Computed values

TiZrPTe2 [R3m], sheet, 1 layer | PBE+D3(BJ) | work function Φ 5.0 eV